We ran G0W0+BSE on SrCaNBr (P6_3mc, hexagonal) (lattice fixed to that of SrCaNI) (remark: doubtful: the result may have an error that comes from the set-up or the analysis) and found that its refractive index at 589 nm with excitons is 2.351. We ran HSE06+BSE on Ba2SrS3 (P-3m1) and found that its refractive index at 589 nm with excitons is 2.425. When SrAl2O4 (C2, monoclinic) is calculated with HSE06+BSE, the refractive index at 589 nm with excitons is 1.759. Experiment gives SrAl2O4 (P21) a refractive index of 1.663 (at 589 nm, greatest principal value). We ran G0W0+BSE on MgZnO2 (I41/amd) and found that its refractive index at 589 nm with excitons is 1.942. When CsBr (P6_3/mmc, hexagonal) (initially P63/mmc) is calculated with G0W0+BSE, the refractive index at 589 nm with excitons is 1.677. As measured, CsBr (cubic, Pm-3m) has a refractive index of 1.6974 (single crystal, at 589 nm, 298 K). When Ca3SbBrCl2 (P4/mmm) is calculated with G0W0+BSE, the refractive index at 589 nm with excitons is 2.117. We ran HSE06+BSE on beta-SiC ((110) biaxial strain, ε = +1.5%) and found that its refractive index at 589 nm with excitons is 2.768. Experimentally, unstrained SiC (zincblende, F-43m) has a refractive index of 2.6. When AlSiCN (P3m1) is calculated with HSE06+BSE, the refractive index at 589 nm with excitons is 2.529. We ran HSE06+BSE on ordered Sc0.5Al0.5N (C2/m, monoclinic) and found that its refractive index at 589 nm with excitons is 2.529. We ran HSE06+BSE on ordered Hf0.75Zr0.25O2 (Pm, monoclinic) and found that its refractive index at 589 nm with excitons is 2.379. When scheelite-type LuAsO4 is calculated with HSE06+BSE, the refractive index at 589 nm with excitons is 1.990. When Cd2YAsO6 (R3, rhombohedral) is calculated with G0W0+BSE, the refractive index at 589 nm with excitons is 2.101.